DFT results

r²SCAN predicts that Ba1 Ge1 Pd1 (space group P213) has a fraction of incident solar radiation absorbed by a flat surface of 50 %, a localised surface plasmon Q factor (−ε_1/ε_2) for 633 nm light of 0.00, a R at 633 nm of 48 % and a light transmittance τ_v of a layer of thickness 10 nm under daylight illumination of 26 %. r²SCAN gives Ti3SiC2 (space group P63/mmc) a fraction of incident solar radiation absorbed by a flat surface of 46 %, a localised surface plasmon Q factor (−ε_1/ε_2) for 532 nm light of 0.00, a R at 532 nm of 51 %, a light transmittance τ_v of a layer of thickness 10 nm under daylight illumination of 22 % and a variation of reflectance R with polarisation at 532 nm of 4 points. r²SCAN predicts that Mg1 Pt1 Si1 (space group Pnma) has a fraction of incident solar radiation absorbed by a flat surface of 36 %, a localised surface plasmon Q factor (−ε_1/ε_2) for 633 nm light of 0.60, a R at 633 nm of 66 %, a light transmittance τ_v of a layer of thickness 10 nm under daylight illumination of 32 %, a variation of reflectance R with polarisation at 633 nm of 11 points and an intermediate-to-maximum principal plasma frequency ratio of 0.94. r²SCAN gives Ba1 In4 P1 (space group Cmcm) a fraction of incident solar radiation absorbed by a flat surface of 28 %, a localised surface plasmon Q factor (−ε_1/ε_2) for 633 nm light of 0.61, a R at 633 nm of 71 %, a light transmittance τ_v of a layer of thickness 10 nm under daylight illumination of 22 %, a variation of reflectance R with polarisation at 633 nm of 11 points and an intermediate-to-maximum principal plasma frequency ratio of 0.97. r²SCAN predicts that HgMo6S8 Chevrel phase has a fraction of incident solar radiation absorbed by a flat surface of 58 %, a light transmittance τ_v of a layer of thickness 200 nm under daylight illumination of 0.0 %, an intermediate-to-maximum principal plasma frequency ratio of 0.97, a R at 555 nm of 41 %, a localised surface plasmon Q factor (−ε_1/ε_2) for 555 nm light of 0.00 and a variation of reflectance R with polarisation at 555 nm of 12 points. r²SCAN gives Ge1 Ni2 Sr1 (space group Cmcm) a fraction of incident solar radiation absorbed by a flat surface of 46 %, a localised surface plasmon Q factor (−ε_1/ε_2) for 633 nm light of 0.15, a R at 633 nm of 55 %, a light transmittance τ_v of a layer of thickness 10 nm under daylight illumination of 32 %, a variation of reflectance R with polarisation at 633 nm of 11 points and an intermediate-to-maximum principal plasma frequency ratio of 0.97. r²SCAN predicts that Ca1 Ga1 Mg1 (space group Pnma) has a fraction of incident solar radiation absorbed by a flat surface of 38 %, a localised surface plasmon Q factor (−ε_1/ε_2) for 350 nm light of 0.81, a R at 350 nm of 59 %, a light transmittance τ_v of a layer of thickness 10 nm under daylight illumination of 26 %, a variation of reflectance R with polarisation at 350 nm of 14 points and an intermediate-to-maximum principal plasma frequency ratio of 0.81. r²SCAN gives YCdSn3P5 (space group R3m) a fraction of incident solar radiation absorbed by a flat surface of 48 %, a localised surface plasmon Q factor (−ε_1/ε_2) for 532 nm light of 0.00, a R at 532 nm of 48 % and a light transmittance τ_v of a layer of thickness 10 nm under daylight illumination of 21 %. r²SCAN gives Ca1 Cd1 Cu2 Zn2 (space group Cmmm) a fraction of incident solar radiation absorbed by a flat surface of 23 %, a localised surface plasmon Q factor (−ε_1/ε_2) for 555 nm light of 1.57, a R at 555 nm of 73 %, a light transmittance τ_v of a layer of thickness 10 nm under daylight illumination of 46 %, a variation of reflectance R with polarisation at 555 nm of 14 points and an intermediate-to-maximum principal plasma frequency ratio of 0.86. r²SCAN predicts that B2 MgAu (space group Pm-3m) has a fraction of incident solar radiation absorbed by a flat surface of 14 %, a localised surface plasmon Q factor (−ε_1/ε_2) for 633 nm light of 2.26, a R at 633 nm of 87 %, a light transmittance τ_v of a layer of thickness 10 nm under daylight illumination of 23 %, a variation of reflectance R with polarisation at 633 nm of 0 points and an intermediate-to-maximum principal plasma frequency ratio of 1. r²SCAN gives Bi2 Cd1 Sr1 (space group I4/mmm) a fraction of incident solar radiation absorbed by a flat surface of 49 %, a localised surface plasmon Q factor (−ε_1/ε_2) for 250 nm light of 0.88, a R at 250 nm of 59 %, a light transmittance τ_v of a layer of thickness 10 nm under daylight illumination of 25 % and a variation of reflectance R with polarisation at 250 nm of 7 points. r²SCAN gives NbSiTe (space group P4/nmm) a fraction of incident solar radiation absorbed by a flat surface of 57 %, a localised surface plasmon Q factor (−ε_1/ε_2) for 633 nm light of 0.00, a R at 633 nm of 39 % and a light transmittance τ_v of a layer of thickness 10 nm under daylight illumination of 31 %.